DFT results

When monoclinic Ti$_4$Ni$_4$GeSi$_3$ (Pm) (-0.5% uniaxial strain parallel to [100]) is calculated with PET-OMat-S (machine-learned potential), the volume is 13 Å³/atom.

When orthorhombic SrMgSi (Pnma) (+2% uniaxial strain parallel to [100]) is calculated with HSE06, the lattice constant a is 7.960 Å, the lattice constant b is 4.583 Å, the lattice constant c is 8.411 Å, the density is 3.031 g/cm³, the mean distance to the nearest neighbour is 2.940 Å and the shortest distance from Mg to its first shell of neighbours is 2.778 Å.

We ran HSE06+D3 on rhombohedral C$_4$Cl$_3$CoO$_4$Sn (R3) and found that its theoretical smallest direct gap is 4.486 eV.

When tetragonal MgAl$_2$Se$_4$ (P$\bar{4}$2m) (P222-type ordering) is calculated with r2SCAN, the energy relative to the P-42m order is -0.023 meV/atom.